DFT results

Crystal & Space group & Method & E$_f$ [eV per atom] \\
\hline
LiVO2(OH)2 & C2/c & r2SCAN+rVV10 & -2.0 \\
Li3Nb2VO6 & Cmcm & r2SCANh & -2.6 \\